DFT results

delafossite PdRhO$_2$, (10$\bar{1}$0) surface plane, 3.5 Å slab by HSE06 -> work function 5.58 eV
InPd$_6$Hf [P4/mmm] by AM05 -> density of states within about 0.4 eV of the Fermi level 0.477 states/eV per atom
MgZnSi2O6 [C2/c], (001) surface, 9.9 Å film by PBEsol -> ionization energy 6.52 eV
In$_4$Rb [I4/mmm], neutral indium vacancy (5-fold site), supercell of 25 atoms by HISS -> density of states within about 0.4 eV of the Fermi level 0.340 states/eV per atom
Al$_7$Ni$_4$Pt$_3$ [P4/mmm], aluminum-site gallium (site 4 of 4), doped with 7.14% gallium by N12 -> density of states within about 0.4 eV of the Fermi level 0.381 states/eV per atom
Zr$_2$HfN [Cmc2$_1$], neutral hafnium vacancy, supercell of 32 atoms by r2SCAN+D3(BJ) -> density of states within about 0.4 eV of the Fermi level 0.694 states/eV per atom
SnZr$_8$, (110) film, thickness ≈ 14 Å, indexed as {100} in the underlying cubic cell by PBEsol -> density of states within about 0.2 eV of the Fermi level 1.568 states/eV per atom
In$_2$NbTa$_2$Se$_6$ [R32], (10$\bar{1}$1) surface plane, 10.1 Å slab by r2SCAN -> mean distance to the nearest neighbour 2.619 Å, distance between the film's outermost nuclei 9.809 Å, shortest distance between two atoms 2.455 Å